First-principles data

braggite Pt3PdS4, Se-for-S substitution (Se(S)), 1 in 16 | r2SCAN | lattice constant a: 6.462 Å | lattice constant c: 6.637 Å | mean distance from the doped site to its 4 nearest neighbours: 2.422 Å | change in volume per atom: 0.947 %
Pt8Ti (#139), Au-for-Ti substitution (Au(Ti)), 20% Au | r2SCAN | lattice constant a: 8.342 Å | lattice constant c: 3.940 Å | mean distance from the doped site to its 12 nearest neighbours: 2.797 Å | change in volume per atom: 0.529 %
Ca4NAsTe (#63), P-for-As substitution (P(As)), 1 in 4 | r2SCAN | lattice constant a: 6.655 Å | lattice constant b: 15.48 Å | lattice constant c: 6.664 Å | mean distance from the doped site to its 9 nearest neighbours: 3.212 Å | change in volume per atom: -0.478 %
AgFe2S3 (#64), Zn-for-Ag substitution (Zn(Ag)), 1 in 4 | r2SCAN | lattice constant a: 10.62 Å | lattice constant b: 6.281 Å | lattice constant c: 12.72 Å | mean distance from the doped site to its 4 nearest neighbours: 2.364 Å | change in volume per atom: -1.782 %
CdI2-type SiS2 | r2SCAN+D3(BJ) | lattice constant a: 3.272 Å | lattice constant c: 5.833 Å
La4AgAl (P4/mmm) | r2SCAN | lattice constant a: 3.915 Å | lattice constant c: 11.87 Å | density: 6.303 g/cm³ | mean distance to the nearest neighbour: 3.280 Å | shortest distance between two atoms: 3.265 Å
SrRh6Sn3As (P-6m2) | r2SCAN | lattice constant a: 7.498 Å | lattice constant c: 4.007 Å
TiZr2HfN4 (#156), Sc-for-Zr substitution (Sc(Zr)) (site 2 of 2), 1 in 8 | r2SCAN | lattice constant a: 3.113 Å | lattice constant c: 10.76 Å | mean distance from the doped site to its 6 nearest neighbours: 2.263 Å | change in volume per atom: -0.406 %
Ga5AlP4Sb2 (Pmm2), Ge substituting for P (next to 4 Ga), 1 in 8 | r2SCAN | lattice constant a: 4.004 Å | lattice constant b: 12.13 Å | lattice constant c: 5.713 Å | mean distance from the doped site to its 4 nearest neighbours: 2.430 Å | change in volume per atom: 0.940 %
AuRu2Nb2 (#127), Pt-for-Au substitution (Pt(Au)), 1 in 6 | r2SCAN | lattice constant a: 7.335 Å | lattice constant c: 3.050 Å | mean distance from the doped site to its 14 nearest neighbours: 3.007 Å | change in volume per atom: -0.411 %
RhTi2 (#139), Ag-for-Rh substitution (Ag(Rh)), 1 in 9 | r2SCAN | lattice constant a: 3.061 Å | lattice constant c: 9.859 Å | mean distance from the doped site to its 8 nearest neighbours: 2.723 Å | change in volume per atom: 1.247 %
In2Y6C (#225) | r2SCAN | lattice constant a: 9.810 Å
AlPt2Sc3 (#12), Ga-for-Al substitution (Ga(Al)), 1 in 6 | r2SCAN | lattice constant a: 15.17 Å | lattice constant b: 3.570 Å | lattice constant c: 4.367 Å | mean distance from the doped site to its 12 nearest neighbours: 2.965 Å | change in volume per atom: -0.196 %
PdHf2Ge2 (#127), In-for-Ge substitution (In(Ge)), 1 in 12 | r2SCAN | lattice constant a: 6.604 Å | lattice constant c: 4.051 Å | mean distance from the doped site to its 9 nearest neighbours: 2.811 Å | change in volume per atom: 1.628 %
2H-WTe2 (#194) | r2SCAN+rVV10 | lattice constant a: 3.545 Å | lattice constant c: 14.24 Å | density: 9.406 g/cm³ | mean distance to the nearest neighbour: 2.726 Å | mean spacing of the layers: 7.121 Å; vs lab value: WTe2 (orthorhombic, Pmn21): density 9.51 g/cm³
Ti2Si2MoC5 (#160), Sb-for-Si substitution (Sb(Si)) (site 2 of 2), 1 in 8 | r2SCAN | lattice constant a: 3.194 Å | lattice constant c: 41.31 Å | mean distance from the doped site to its 4 nearest neighbours: 2.095 Å | change in volume per atom: 1.933 %